* low quartz (SiO₂), nearest-neighbor N_O–C_Si pair: HSE (remark: C_Si–N_O(+2) has rearranged away from the named sites) total magnetisation (charge state +2) 1 μ_B